r²SCAN run on ScAgSSe in Cm, (010) plane strained biaxially by -3% (remark: without LO-TO splitting) finished: highest Γ-point phonon frequency = 317 cm⁻¹